{"compound": "K3Mn4O8", "space_group": "C2/m, No. 12", "method": "DFT (r2SCAN)", "energy of formation [eV per atom]": -2.00}
{"compound": "NiBO3", "space_group": "R-3, No. 148", "method": "DFT (r2SCAN)", "calculated least direct gap [eV]": 0.75}
{"compound": "UPt2AlSi", "space_group": "P4/nmm", "method": "DFT (r2SCAN)", "volume [Å³ per atom]": 18.0}
{"compound": "CaOCl", "space_group": "R-3m", "system": "no spin", "method": "r2SCAN+rVV10", "volume [Å³ per atom]": 19.1}
{"compound": "SrCrF4", "space_group": "Cmc21, No. 36", "method": "r2SCAN+rVV10", "energy of formation [eV per atom]": -3.44}
{"compound": "Sr2NiRhO6", "space_group": "R-3, No. 148", "method": "r2SCAN+U", "energy of formation [eV per atom]": -1.91}
{"compound": "zinc tantalate", "space_group": "P-31m, No. 162", "method": "DFT (r2SCAN)", "net moment [μB per atom]": 0.00}
{"compound": "NaCuSnSe2", "space_group": "P4/nmm", "method": "hybrid DFT (HSE06)", "calculated band gap [eV]": 0.67}
{"compound": "TlSc2O3Cl3", "space_group": "P-3m1", "method": "hybrid DFT (HSE06)", "calculated least direct gap [eV]": 2.32}
{"compound": "Mn6P2Se3", "space_group": "R3m, No. 160", "method": "r2SCAN+rVV10", "density [g/cm³]": 5.28, "energy above competing phases [meV/atom]": 37, "cohesive energy [eV/atom]": 4.01}
{"compound": "GdNi3Be2", "space_group": "P6/mmm", "method": "DFT (r2SCAN)", "largest atomic moment [μB]": 7.08, "magnetisation [T]": 1.13, "size of the spin polarisation at Fermi level [%]": 7, "lead of parallel spins over the best other order [meV per magnetic atom]": 11}
{"compound": "EuSiF6", "space_group": "R-3, No. 148", "method": "r2SCAN+rVV10", "volume [Å³ per atom]": 12.9}